Q: What does SCAN give for ordered Hf₀.₇₅Zr₀.₂₅O₂ (#115) ([100] axis strained uniaxially by +1.5%)?
A: The calculated bandgap energy is 4.79 eV.